DFT results

Sr5CaAl4 (P4/mmm)
functional: PET-OMat-S (machine-learned potential)
heat of formation: -0.07 eV atom⁻¹

Mn3Pt (Pm-3n)
functional: DFT (r2SCAN)
remark: not the ground state
density: 9.840 g/cm³
average nearest-neighbour interatomic distance: 2.549 Å
a-axis length: 4.952 Å
average nearest-neighbor distance at the 14-coordinate Mn site: 2.878 Å

RhNi2Cu2Al5 (P4mm), +1% biaxial strain in the (001) plane
functional: r²SCAN+SOC
remark: doubtful
E(ε) − E(0): 1.347 meV per atom

Ru2Rh4Ni5 (P-1)
functional: DFT (PBEsol)
density: 11.28 g/cm³
average nearest-neighbour interatomic distance: 2.530 Å
a-axis length: 4.450 Å
b lattice parameter: 5.750 Å
lattice parameter c: 5.763 Å
average nearest-neighbor distance at the 12-coordinate Ru site: 2.572 Å

Fe7Al (Fm-3m), on the lattice of Ni7Al
functional: DFT (PBEsol)
remark: doubtful
density of states within about 0.2 eV of the Fermi energy: 1.282 states/eV per atom
degree of spin polarisation around EF: -4.71 %
largest on-site spin moment: 2.045 μB

IrCo4NiGa2 (R-3m)
functional: OFR2
calculated bandgap: 0.00 eV

Ti2Mn3Au (P63/mmc)
functional: DFT (PBEsol)
incompressibility: 217 GPa

SiSn (P63mc)
functional: DFT (r2SCAN)
calculated bandgap: 0.61 eV

Zr3Si (Pmmn)
functional: DFT (PBEsol)
density of states within about 0.2 eV of the Fermi energy: 0.712 states/eV per atom

Pb4GaTaO8 (Cmmm), at 6 GPa
functional: DFT (r2SCAN)
CBM effective mass: 0.35 m₀

Hf2Al2C3 (C2/m)
functional: SG4
density of states within about 0.2 eV of the Fermi energy: 0.287 states/eV per atom

MgHg3Se4 (R3m)
functional: PET-OMAD-S (machine-learned potential)
C44: 11.30 GPa
Poisson's ratio (Hill): 0.377
longitudinal sound speed in the polycrystalline material: 3.076 km/s
polycrystalline transverse sound velocity: 1.369 km/s
θD from elastic constants: 151.2 K